Calculated properties

clean Mo(110) surface, one impact of a neutral 50 eV Ar atom, normal incidence, impact line 1.56 Å from one top Mo atom and 1.68 Å from another top Mo atom, slab at 0 K, at peak force on the projectile by r2SCAN meta-GGA (remark: not checked against measurements; one trajectory, not a mean) -> potential energy (relative to the slab at rest and the projectile far away) 29.25 eV
three-step thermal ALD of Ni2Al3 with Ni(CO)4, AlCl3 and H2 pulses, in that order, on Al-terminated Ni2Al3(10-11), doses: 10 Pa for 2 s then 100 Pa for 10 s then 100 Pa for 10 s, with 5 s purges by a mean-field microkinetic model on rev-vdW-DF2 (worse than guessing on published processes) (remark: this model missed its lab check; growth from the precursor alone may be false; the model has no sink for the precursor's carbon, so any that stays limits growth; unlimited, CVD-like growth from an endless supply of gas, off the film's composition, with solid C favoured) -> net Al growth per cycle (100 °C) 0.00 atoms/nm², net Ni growth per cycle (100 °C) 4.4 atoms/nm², net Al growth per cycle (400 °C) 0.055 atoms/nm², net Ni growth per cycle (400 °C) 460 atoms/nm²
clean InP(111)A-2×2, reaction AsH3(g) → AsH2* + H* (dissociative adsorption; AsH2 goes to the In atom and H to the P atom) at two bonded surface atoms (bare In and bare P), 1.80 nm² cell by RPBE//r²SCAN+rVV10 (remark: not checked against measurements) -> adsorption energy before reaction (negative if bound) 0.03 eV, reaction energy (from the separated reactants to the product) -0.45 eV
hydroxylated (101) face of α-cristobalite SiO2 with 4.9 OH nm⁻² present as single silanols, band of the Si-O stretch of OH bonded to Hf and Si (one mode per cell) at the reacting site after the step O-HfCl3* + H2S → O-HfCl2(SH)* + HCl (earlier: HfCl4 binds at O-H and loses Cl as HCl), cell area 1.6 nm² by rev-vdW-DF2 (remark: such values missed their lab check in r2SCAN+rVV10; the product may have lower forms) -> harmonic wavenumber 795 cm-1